Simulation summary

[PBE+D3(BJ)] trigonal GaAlN2 (space group P3m1), -1% biaxial strain in the (0001) plane: electron effective mass = 0.25 m_e
[PBE] orthorhombic La2LuAl3O9 (space group Cmmm), at 1.5 GPa: electron effective mass = 0.54 m_e
[PBE] monoclinic ScGa2PO7 (space group Cm): electron effective mass = 0.47 m_e
[GLLB-SC] trigonal CaMg2Sb2 (space group P-3m1), -1.2% uniaxial strain along [1-100]: electron effective mass = 0.33 m_e
[LDA] monoclinic Mn2P2O7 (space group P21/c), +0.8% biaxial strain in the (001) plane (remark: not the ground state): electron effective mass = 2.93 m_e
[r2SCAN] rhombohedral ScInN2 (space group R-3m): electron effective mass = 0.73 m_e
[PBEsol] MoTe2, sheet, +1.6% uniaxial strain in its plane, at right angles to a shortest lattice vector, other dimensions held: electron effective mass = 0.53 m_e
[PBEsol] Cs2KInI6 (space group Fm-3m), +2.4% biaxial strain in the (001) plane, other dimensions held: electron effective mass = 0.33 m_e
[PBE+D3(BJ)] trigonal Ga4TeSe3 (space group P3m1), +1.5% uniaxial strain along [1-100], other dimensions held: electron effective mass = 0.08 m_e
[PBEsol] orthorhombic LaBiAl2O6 (space group Imm2): electron effective mass = 0.32 m_e
[LDA] monoclinic HfPtS4 (space group C2/m) (remark: doubtful: the gap is so narrow that the bands may be inverted): electron effective mass = 0.38 m_e
[WC] trigonal MgCdZnO3 (space group P3m1): electron effective mass = 0.19 m_e
[PBE] InGaAl5As7 (space group Cm), +1% uniaxial strain along [010]: electron effective mass = 0.07 m_e
[PBEsol] orthorhombic Sr2HfTiO6 (space group Pmm2), +3% biaxial strain in the (001) plane, other dimensions held: electron effective mass = 1.89 m_e
[PBE] cubic Mg4TiN4 (space group P-43m): electron effective mass = 2.80 m_e
[LDA] monoclinic Sn3Ge5Se7Te (space group Pm), +5.4% shear strain between [100] and [010] (remark: doubtful: the gap is so narrow that the bands may be inverted): electron effective mass = 0.15 m_e